Crystal	Space group	System	Method	Electronic density of states near the Fermi level (within about 0.2 eV) [states/eV per atom]
tetragonal Ta₄V₅	I4/mmm, no. 139	on the lattice of Ta4Nb5	WC	1.925
hexagonal CeNiMg	P-62m, no. 189	-	HSE	0.759